HSE06 predicts that rhenium at the silicon position (Re(Si)) in α-quartz SiO₂ [P3₂21, No. 154] (net spin 2 μB at charge +1 and 1 μB at charge 0) (remark: such energies were too low in their lab check) has a photon energy of vertical emission on electron capture at charge +1, if radiative of 2.47 eV, an E_opt (vertical), electron photoionization to the conduction band from charge 0 of 5.30 eV, an Eem^vert (h⁺ capture, initial q = 0) of 2.52 eV and an E_opt (vertical), hole photoionization to the valence band from charge +1 of 5.35 eV. HISS gives phosphorus at the oxygen position (P(O)) in baddeleyite-type HfO₂ (on the O site with 3 Hf neighbours at a mean 2.08 Å, net spin 1 μB at charge 0 and 0 μB at charge -1) (remark: one charge is never the lowest (negative U); such values missed their lab check) a photon energy of vertical emission on electron capture at charge 0, if radiative of 1.66 eV and an E_opt (vertical), electron photoionization to the conduction band from charge -1 of 3.68 eV. HSE06 predicts that O on C's site in 4H-SiC [P63mc] (on the quasi-cubic site of C, net spin 1 μB at charge +1 and 0 μB at charge 0, in a metastable form at charge +1) (remark: such energies were too low in their lab check) has a photon energy of vertical emission on electron capture at charge +1, if radiative of 0.39 eV, an E_opt (vertical), electron photoionization to the conduction band from charge 0 of 2.31 eV, an Eem^vert (h⁺ capture, initial q = 0) of 0.83 eV and an E_opt (vertical), hole photoionization to the valence band from charge +1 of 2.75 eV. r2SCAN gives arsenic at the oxygen position (As(O)) in beta-Ga₂O₃ [C2/m, No. 12] (on the O site with 3 Ga neighbours at a mean 1.91 Å, net spin 0 μB at charge +1 and 1 μB at charge 0, in a metastable form at charge +1) (remark: a lower electronic state was found; one charge is never the lowest (negative U); the host also self-traps holes; such energies were too low in their lab check) an Eem^vert (h⁺ capture, initial q = 0) of 0.47 eV.